Computed values

Compound & Space group & System & Functional & Remark & Result \\
\hline
(-111)-oriented monoclinic HfO$_2$ after surface hydroxylation (2.3 × 10¹⁴ terminal and 2.3 × 10¹⁴ bridging OH groups/cm²) & - & N atom (in C12H29N3Ta; bonded to C and Ta, and to Hf of the surface) of the adsorbed product of the step O-H* + Ta(NtBu)(NEt2)3 → O-Ta(NtBu)(NEt2)2* + HNEt2, surface coverage 0.76 nm⁻² & PBEsol ΔSCF on r²SCAN+rVV10 geometries & its lab check passed, but had no case like this; the product may have lower forms & N 1s BE (vs. E$_{vac}$ of the adsorbate-free surface, one-point calibration to experiment) 401.65 eV \\
Ir(C$_2$H$_4$)$_2$(2,4-pentanedionate) adsorbed on Ir(111) with a precoverage of 7.4 O per nm² & - & 1.61 nm² cell, acac: acetylacetonate & r²SCAN+rVV10//rev-vdW-DF2 & the same calculation in rev-vdW-DF2 missed its lab check on clean surfaces; it may split as it lands & change in adsorption energy relative to the clean surface (positive = weaker binding) 0.76 eV \\
second activated complex formed as H$_3$PO$_4$ splits the gallium–oxygen bond of Ga(OH)$_2$(H$_2$O)-OGa(OH)$_2$(H$_2$O) (a cluster mimicking Ga$_2$O$_3$) in aqueous solution & - & 3 further explicit waters, etchant at 1 mol/L, a path on which the metal first binds the new group; at this point: Ga-O breaks & B3LYP-D4/C-PCM & - & Ga(central)–O(leaving) bond length 2.689 Å; unsigned wavenumber of the imaginary mode 54 cm-1 \\
gas-phase exchange SiHCl$_3$ + Si(CH$_3$)$_3$(N(CH$_3$)$_2$) = SiCl$_3$N(CH$_3$)$_2$ + SiH(CH$_3$)$_3$ & - & - & transition-state theory with Eckart tunneling on ωB97M-V//ωB97X-D3(BJ) & not checked against measurements & log10 k$_{HPL}$ at 100 °C (k in cm³/molecule/s) -31.2; log10 k$_{HPL}$ at 200 °C (k in cm³/molecule/s) -28.1; log10 k$_{HPL}$ at 300 °C (k in cm³/molecule/s) -26.1; log10 k$_{HPL}$ at 400 °C (k in cm³/molecule/s) -24.6 \\
amorphous In-Zn oxide (In:Zn = 1:3) & - & O atom (bonded to 1 In and 2 Zn at 1.95 to 2.12 Å), defect-free, quenched sample 7 & DFT (r2SCAN) & such values missed their lab check; a learned potential made the glass; the sign means little, as η is near 1 & oxygen-17 quadrupolar coupling C_Q -2.30 MHz; η$_Q$ 0.97 \\
reaction AlH(iPr-amd)* → Al(iPr-amd)* + H* on Al-terminated Ni2Al3(10-11) & - & iPr-amd: N,N'-diisopropylacetamidinate & rev-vdW-DF2 & - & Al-H bond length in the transition state (breaking bond) 3.05 Å; transition-state imaginary-mode wavenumber with immobile slab atoms, sign dropped 268 cm-1; ΔE$_{ZPE}$‡ for the forward reaction -0.03 eV \\
ordered Hf$_{0.5}$Zr$_{0.5}$O$_2$ & P2$_1$ & substitutional Se on the O site ($\mathrm{Se_{O}}$), ordered alloy, Wyckoff position 2a, neighbors: 2 Zr + 1 Hf + 1 O, mean distance 2.21 Å & r²SCAN with HSE06 band edges & a further charge may be stable & maximum stable charge state 4 e; lowest stable charge state 0.00 e \\
Al(111) (clean surface) & - & ordered monolayer of the amine C10H6F17N (R-NH2 → RNH2*, R = 1H,1H,2H,2H-perfluorodecyl) & r²SCAN+rVV10 on rev-vdW-DF2 geometries & not checked against measurements; a thicker slab binds a little more weakly; a small difference, which magnifies errors & grafting energy per additional molecule between grafting densities of 2.42 and 2.90 nm⁻² (negative = favourable) -1.1 eV; grafting energy per additional molecule between grafting densities of 2.90 and 3.63 nm⁻² (negative = favourable) -1.9 eV \\
N-doped ZnTe (F-43m, 6.25% of Te sites substituted, 1.1×10²¹ cm⁻³) & - & periodic doping, neutral charge state, lattice vectors held at pristine r2SCAN+rVV10 values, SOC off & LAK on r²SCAN geometries & not checked against measurements & no. of itinerant holes per dopant atom 1 \\
reaction Ru(CH2CHCH2)2(cod)* → Ru(CH2CHCH2)(CH2CHCH)(cod)* + H* on Ru(0001) precovered with 1.9 CH2CHCH2 per nm² & - & 1.59 nm² cell, cod: 1,5-cyclooctadiene & RPBE//rev-vdW-DF2 & the reactant is unbound in this method, so this means little & energy barrier for the surface reaction from the adsorbed initial state 0.43 eV \\
H_i point defect near the interface of a-HfO$_2$ on a-SiO$_2$ & - & amorphous HfO$_2$ layer, 0.8 Å away from interface 1, bonded to 1 oxygen when the charge is +1 and to 2 hafnium when it is -1, Fermi level at the top of the valence band of amorphous HfO$_2$, with respect to H$_2$ molecules & hybrid DFT (HSE06) & one site in one model; not checked against measurements & E$_f$ (q = +1) -2.98 eV; E$_f$ (q = -1) 4.33 eV \\
aniline adsorbed on Ge(110), with one H on each top Ge atom & - & not dissociated, surface concentration 0.74E14 cm-2 & ωB97M-V//r²SCAN+rVV10 & not checked against measurements & E$_{ads}$ (negative for stable adsorption) -0.56 eV \\
Zr(NEtMe)4 adsorbed on Si(100)-(2×1), with one NH2 and one H on each dimer, and every NH2 on the same side of the row & - & coverage 0.42 per nm², intact & RPBE-D3//r²SCAN+rVV10 & not checked against measurements & E$_{ads}$ (negative for stable adsorption) -0.87 eV \\
bare Co(0001) & - & C atom (in C11H10Co2O5; bonded to O and Co, and to Co of the surface) of the adsorbed product of the step CCTBA → CO* + C11H10Co2O5* (CCTBA dissociates at its Co-C bond), coverage 1.19 per nm² & r²SCAN+rVV10 & the product may have lower forms & bond length d(C-O) 1.18 Å; bond length d(C-Co) 1.97 Å; adsorbate–substrate bond distance d(C–Co) 1.86 Å; height relative to the topmost heavy atom of the surface before adsorption 1.8 Å \\
MgO & - & F–Al defect pair ($\mathrm{F_{O}}$–$\mathrm{Al_{Mg}}$), ground-state structure at each charge state q & DD-r²SCAN & the pair may not be bound; not checked against measurements & relaxation volume for q = +2, E$_F$ at the VBM 0.7 Å3; defect relaxation volume in charge state +2 at E$_F$ = E$_{CBM}$ 21.4 Å3; lower bound over defect orientations of the formation energy change per unit tensile biaxial strain in the (001) plane, charge +2, Fermi level at VBM -22 meV/%; upper bound over defect orientations of the formation energy change per unit tensile biaxial strain in the (001) plane, charge +2, Fermi level at VBM 11 meV/%; rate of change of the formation energy with uniaxial-stress tensile strain along [110], q = +2, Fermi energy at the valence band edge, lowest value over orientations -10 meV/%; strain coefficient of the formation energy (tension positive) for uniaxial loading along [110] with free lateral relaxation, most positive over orientations, charge +2, Fermi level at E$_V$ 5 meV/% \\
(101) surface of α-cristobalite SiO$_2$ with 4.9 F/nm² & - & ligand transfer F* + ZrCl4 → Cl* + ZrFCl3, which hands Cl to a top Si atom (originally bonded to 3 O and 1 F), lateral cell area of 1.63 nm² & rev-vdW-DF2//r²SCAN+rVV10 & r2SCAN+rVV10 missed its lab check on barriers; a higher saddle may lie on the way & forward activation barrier starting from the adsorbed reactant 0.98 eV; E$_{TS}$ − E$_{separated}$ reactants 0.65 eV; barrier for the reverse step, starting from the adsorbed products 0.73 eV; overall barrier including desorption (largest rise from any state to a later one) 0.98 eV \\